Calculations on a complex of a Si-for-Ga substitution and the Zn vacancy (SiGa–VZn) in indium gallium zinc oxide in P2/m (Ga and Zn ordered in rows, charge -1, atom: O with 1 Si at 1.65 Å and 2 Zn at 2.00 to 2.04 Å, 1.6 Å from the defect) with DFT-r2SCAN yield a Bader charge of O (ground state) of -1.51 e and a change in the Bader charge of O (from the perfect crystal) of -0.21 e.